Task: estimate the r²SCAN+rVV10 result for the rhombohedral NaLa6OsI12(10-11) surface in R-3 (top layer half a plane of Na, then I).
Answer: outward displacement of the outermost Na atoms relative to the slab centre -0.28 Å

Q: What does r²SCAN give for the tetragonal Mg3Pd4In(1 1 4) surface in I4/mmm (top layer Mg3Pd4In, then Mg3Pd4In)?
A: The work function Φ is 4.25 eV.

Task: estimate the PBE0 result for hydrogen at an interstitial site paired with nitrogen substituting for oxygen in hexagonal La2O3 in P-3m1 (remark: N_O–H_i(+5) may not be converged; the host may rearrange around N_O–H_i(+2)).
Answer: (5+/2+) charge transition level above the VBM 1.90 eV

Q: What does r²SCAN with HSE06 band edges give for carbon substituting for oxygen in α-Ga2O3 in R-3c?
A: The (3+/2+) charge transition level above the VBM is 2.45 eV, the (3+/2+) charge transition level below the CBM is 2.17 eV, the (−/2−) charge transition level above the VBM is 3.99 eV and the (−/2−) charge transition level below the CBM is 0.64 eV.

Q: What does r²SCAN with HSE06 band edges give for an oxygen vacancy defect in monoclinic ZrSi2O6 in C2/c (Wyckoff site 8f, x = 0.14, y = 0.5, z = 0.96, optimal growth conditions for forming this defect) (remark: further charges may be stable)?
A: The formation energy ΔEf with the Fermi level at the center of the bandgap is 0.43 eV.

Task: estimate the r²SCAN+rVV10 result for a substitutionally disordered alloy of Ge0.75Cu0.25Se in Pnma (remark: The cell didn't keep the structure that is given, since its atoms moved up to 1.3 Å from their sites, so its values are those of a distorted form).
Answer: heat of formation -0.14 eV per atom

Q: What does HSE give for oxygen substituting for phosphorus in hexagonal CaAgP in P-62m (Wyckoff position 2d (1/3, 2/3, 0.5))?
A: The (+/0) charge transition level above the VBM is 0.15 eV and the (+/0) charge transition level below the CBM is 0.00 eV.

Task: estimate the r²SCAN+U result for the monoclinic NaLaNiWO6(0 1 0) surface in P2_1/m (top layer half a plane of O, then NaLaNiWO2, from the bulk band edges).
Answer: electron affinity 3.10 eV

Task: estimate the r²SCAN+rVV10 with HSE06 band edges result for oxygen substituting for arsenic in monoclinic Sr3Al2As4 in C2/c (Wyckoff site 8f, x = 0.16, y = 0.08, z = 0.57, optimal growth conditions for forming this defect) (remark: further charges may be stable).
Answer: ΔEf(q = +1) with the Fermi energy at the VBM 0.77 eV and ΔEf(q = -1) with the Fermi energy at the VBM 3.43 eV

Task: estimate the r²SCAN result for the cubic Zn4P6N12Se(1 1 0) surface in I-43m (top layer half a plane of P, then 2 N, from the bulk band edges).
Answer: IP 7.29 eV

Task: estimate the HSE result for the monoclinic PtSnS4(0 0 1) surface in P2/m (top layer S, then S and PtSn, from the bulk band edges).
Answer: electron affinity 4.78 eV

Q: What does r²SCAN+rVV10 with HSE06 band edges give for fluorine substituting for sulfur in monoclinic Al4(P2S6)3 in C2 (Wyckoff position 4c at (0.08, 0.02, 0.76), growth conditions giving the defect its lowest formation energy) (remark: further charges may be stable)?
A: The formation energy ΔEf with the Fermi level at the center of the bandgap is 1.34 eV.